Calculated properties

Within r2SCAN, LuOsGe [P-62m] is found to have a magnetic moment of 0.0 μB per atom.
PtGaAl [P4/nmm] was studied in r2SCAN, where its magnetic moment equals 0.0 μB per atom.
MgReH9 [P-6] was studied in r2SCAN, where its magnetic moment equals 0.0 μB per atom.
LuZr2O5F [P3m1] was studied in r2SCANh, where its magnetic moment equals 0.0 μB per atom.
Within r2SCAN, Ba4CaZr3O11 [Amm2] is found to have a magnetic moment of 0.0 μB per atom.
Within r2SCAN+U+rVV10, VF3 [Pnma] is found to have a magnetic moment of 0.5 μB per atom.
Within r2SCAN+rVV10, CuC2NH2I [P-1] is found to have a magnetic moment of 0.0 μB per atom.
Within r2SCAN, Ca5Sn3 [I4/mcm] is found to have a magnetic moment of 0.1 μB per atom.
K3TlV2O8 [P-3m1] was studied in r2SCAN, where its magnetic moment equals 0.0 μB per atom.
Within r2SCAN, MgMn2NiP2 [P-4m2] is found to have a magnetic moment of 0.0 μB per atom.
Within PBE+U, FeCrSiO5 [C2/c] is found to have a magnetic moment of 0.0 μB per atom.
Within r2SCAN, Ti6InPb [R-3m] is found to have a magnetic moment of 0.5 μB per atom.
Na2Mn9O18 [Pbam] was studied in r2SCAN+U (remark: the magnetic order is undecided), where its magnetic moment equals 1.0 μB per atom.
BeMo2O4 [Ima2] was studied in r2SCAN+U, where its magnetic moment equals 0.0 μB per atom.
Na2Al2O(BO3)2 [P312] was studied in r2SCAN+U, where its magnetic moment equals 0.0 μB per atom.
CsLuCdTe3 [Cmcm] was studied in HSE06, where its magnetic moment equals 0.0 μB per atom.
Within r2SCAN+rVV10, PbSn2F6 [P-1] is found to have a magnetic moment of 0.0 μB per atom.
CsLu(SO4)2 [P-3m1] was studied in r2SCAN, where its magnetic moment equals 0.0 μB per atom.
Within r2SCAN+rVV10, MgCdTe2 [Pmc2_1] is found to have a magnetic moment of 0.0 μB per atom.
Within r2SCAN, BaAu8As [Immm] is found to have a magnetic moment of 0.0 μB per atom.
SbPS4 [I4_1] was studied in PBE, where its magnetic moment equals 0.0 μB per atom.
VO(OH) [Pnma] was studied in r2SCAN+rVV10 (remark: the magnetic order is undecided), where its magnetic moment equals 0.5 μB per atom.
Within r2SCAN, SeO2 [Cmce] is found to have a magnetic moment of 0.0 μB per atom.
Within r2SCAN, Ca2Pd6Zn11 [R-3m] is found to have a magnetic moment of 0.0 μB per atom.
CsRb2K2Br5 [Immm] was studied in r2SCAN, where its magnetic moment equals 0.0 μB per atom.
Au4Al [P4/mcc] was studied in r2SCAN, where its magnetic moment equals 0.0 μB per atom.
FeBe2Al2 [I4/mmm] was studied in PBE, where its magnetic moment equals 0.0 μB per atom.
Within r2SCAN, Mg16TiAl12 [I-43m] (remark: the magnetic order is undecided) is found to have a magnetic moment of 0.0 μB per atom.
RbLiAl2Se4 [Cc] was studied in HSEsol, where its magnetic moment equals 0.0 μB per atom.
TlPaF6 [R-3m] was studied in r2SCAN, where its magnetic moment equals 0.0 μB per atom.
MgZn2N2 [P-3m1] was studied in r2SCAN+rVV10, where its magnetic moment equals 0.0 μB per atom.
Cs2Na2Al3Cl13 [P1] was studied in r2SCAN+rVV10, where its magnetic moment equals 0.0 μB per atom.